First-principles data

crystal; space group; system; functional; remark; γ_surf [J m⁻²]; experiment
orthorhombic Ge3Si2C; Imm2, no. 44; (1 0 0) facet, 3.6 Å slab; PBEsol; -; 0.87; -
B4 magnesium monoxide; -; (11-20) facet, 9.9 Å slab; PBEsol; doubtful: it includes the strain energy of another functional's geometry; 1.47; MgO (Fm-3m): surface energy 1.2 J/m² (experimental)
hexagonal Y2In; P63/mmc, no. 194; (11-20) facet, 10.6 Å slab; vdW-DF-C09; -; 1.26; -
GaAlN2; P3m1; (11-20) surface, 6.3 Å film; LDA; doubtful: it includes the strain energy of another functional's geometry; 2.24; -
orthorhombic Ta2O5 (ditantalum pentoxide); Cmmm, no. 65; (0 1 0) facet, 6.5 Å slab; SevenNet-0+D3(BJ) (machine-learned potential); -; 0.84; -
WMo; P4/mmm; (110) surface, 4.5 Å film; WC; doubtful: it includes the strain energy of another functional's geometry; 3.28; -
rutile vanadium(IV) oxide; P42/mnm, no. 136; (0 0 1) facet, 7.1 Å slab; vdW-DF2; doubtful: it includes the strain energy of another functional's geometry; 1.43; -
PbSnSTe; R3m; (11-20) surface, 4.4 Å film; MACE-MPA-0 (machine-learned potential); -; 0.12; -